DFT results

β-gallium oxide, Hf atom occupying a Ga lattice site neighboring a Hf atom occupying a Ga lattice site; hybrid DFT (HSE06); net spin moment (charge +2) 0 μB
bixbyite indium oxide, F interstitial defect neighboring a Ga atom occupying an In lattice site; hybrid DFT (HSE06) (remark: Ga_In–F_i(+2) can rearrange into a lower defect; Ga_In–F_i can rearrange into a lower defect; another spin is within 0.1 eV); net spin moment (charge +2) 3 μB